First-principles data

## reaction of Co(CH$_{2}$CHCH$_{2}$)(CO)$_{3}$ with H$_{2}$O$_{2}$ to form Co(OOH)(CO)$_{3}$ and CH$_{3}$CHCH$_{2}$ in the gas phase
ωB97X-D3(BJ) results
Co-O distance (new bond in the first product): 1.86 Å
Co-O Mayer bond order (new bond in the first product): 0.93
Hirshfeld charge on the Co in the first product: 0.09 e
H-C distance (new bond in the second product): 1.10 Å
H-C Mayer bond order (new bond in the second product): 0.96

## reaction SiH3N(CH3)2* → N(CH3)2* + SiH3* on Si-terminated C54-TiSi2(111) precovered with 3.9 (Cp) per nm², 1.82 nm² surface supercell
optB88-vdW//rev-vdW-DF2 results
remark: the same calculation in rev-vdW-DF2 missed its lab check on clean surfaces' barriers; the layer has a lower arrangement that the search missed; the surface itself rearranges; the layer rearranges into a higher form than its reference, and a lower one may exist; getting through the layer probably has a higher barrier
energy of the transition state relative to the gas-phase reactant: 0.64 eV

## wurtzite gallium nitride, Be at the Ga position, charge 0, spin 1/2, about C3v symmetry, nucleus: Ga with 4 N at 1.93 to 1.95 Å, 1.94 Å from the atom with the most spin, mean of 3 alike
DD-PBE0 on HSE06 geometries results
remark: the isotropic part lacks core polarization
isotropic ⁶⁹Ga hyperfine coupling a: -91.6 MHz
axial ⁶⁹Ga hyperfine coupling b (A∥ = a + 2b): -0.78 MHz

## palladium (Pd) in Fm-3m, one bromine atom captured by a single vacancy, exposed to Br$_{2}$ gas at 1 bar, equilibrium vacancy population, compound formation suppressed
PBEsol on rescaled r²SCAN geometries results
remark: not checked against measurements; run without spin, though r2SCAN would give the crystal moments
log10 of the solubility in Br atoms per host atom (100 °C): -17.8
log10 of the solubility in Br atoms per host atom (400 °C): -11.3
log10 of the solubility in Br atoms per host atom (800 °C): -8.2

## NH$_{3}$-assisted hydrolysis of the Ge–Ge bond in the germanium cluster model GeH(GeH$_{3}$)$_{2}$-GeH$_{3}$ in aqueous solution, 3 additional explicit water molecules, 1 M etchant, direct pathway without adduct formation
LC-ωPBE-D3(BJ)/SMD//B3LYP-D4 results
remark: this method missed its lab check; the change with temperature is unreliable; ωB97M-V's barriers for Ge and SiGe are far above those from measured etch rates
log10 of the Eyring rate per bond in s⁻¹ (80 °C, 1 mol/L of etchant): -10.5

## molybdenum disulfide (MoS$_{2}$), primary Mo recoil, 2H polytype, 6-fold S-coordinated, 150-atom supercell at 0 K, r2SCAN+rVV10 lattice constants, recoil along [-0.32 1 -0.68 -0.47], 16° from the nearest bond direction, impact parameter 0.7 Å to the S atom 2.3 Å ahead, single trajectory at a 22.6 eV recoil
r²SCAN molecular dynamics results
distance of the struck atom from its site (at 766.52 fs): 0.84 Å
distance of the struck atom from its site (at 1146.71 fs): 0.16 Å

## a-HfO$_{2}$ on a-In$_{2}$O$_{3}$, O atom (bonded to 1 H at 0.97 Å and 2 In at 2.11 to 2.20 Å; bonded to the added H; 3.0 Å into the amorphous In2O3 from the interface) at an In vacancy with added 3 H (charge 0; 3.4 Å into the amorphous In2O3 from the interface) in a stack
PBEsol ΔSCF on HSE06 geometries results
remark: atoms' shifts narrowly missed their lab check; one small model of the interface; includes a wider rearrangement of the stack
core-level O 1s binding-energy shift (relative to the mean line inside the amorphous In2O3 without the defect): 1.08 eV
initial-state part of the O 1s shift (relative to the mean line inside the amorphous In2O3 without the defect): 0.19 eV
final-state (screening) part of the O 1s shift (relative to the mean line inside the amorphous In2O3 without the defect): 0.89 eV

## Ti2N in P42/mnm, interstitial He, most stable site without zero-point energy, He next to 4 Ti and 1 N
r²SCAN results
remark: rough, from a coarse k-mesh
relaxation volume: 3.5 Å³

## amorphous oxide of In and Ga in the atomic ratio 1:1, O atom (bonded to 2 In and 1 Ga; 3.52 Å from the defect) at an O vacancy (charge 0; the missing O was bonded to 2 In and 2 Ga; nearest metals In at 2.0 Å, Ga at 2.0 Å, Ga at 2.4 Å, In at 2.9 Å and In at 3.4 Å)
r²SCAN results
remark: not checked against measurements; a learned potential made the glass; with the core hole its sign may differ
initial-state O 1s binding-energy shift (relative to its element's mean in the defect-free film): -0.27 eV
initial-state O 1s binding-energy shift (relative to the same atom without the defect): -0.20 eV

## Al–ligand bond scission in Al(CH$_{3}$CH(CH$_{2}$)CH$_{3}$)3* giving Al(CH$_{3}$CH(CH$_{2}$)CH$_{3}$)2* + CH$_{3}$CH(CH$_{2}$)CH$_{3}$* on the Al/Ru termination of RuAl(110)
harmonic transition-state theory on r²SCAN+rVV10//rev-vdW-DF2 results
remark: the same calculation in rev-vdW-DF2 missed its lab check on barriers; the slab's lower magnetic state isn't used
log10 of the forward rate constant in s⁻¹ (200 °C): 11.7
log10 of the forward rate constant in s⁻¹ (300 °C): 12.1
log10 of the forward rate constant in s⁻¹ (400 °C): 12.3
log10 of the backward rate constant in s⁻¹ (300 °C, per site at unit coverages): 7.5
log10 of the reaction probability per collision from the gas (300 °C): 0.0

## the gas-phase dissociation YCp2Br⁻ → YCpBr + Cp⁻
ωB97M-V//ωB97X-D3(BJ) results
remark: not checked against measurements
dissociation energy at 0 K: 3.32 eV

## diamond cubic silicon in Fd-3m, In on a lattice site complexed with Se on a lattice site, total magnetization (μB): 0 for q = +1, 1 for q = 0
DD-r²SCAN + one-dimensional multiphonon theory with HSE06 coupling results
remark: from an extrapolated curve; other routes probably dominate; such values missed their lab check badly, and real capture can be far faster
direct multiphonon capture cross-section at 300 K (electron capture at charge +1): 1.1e-16 cm²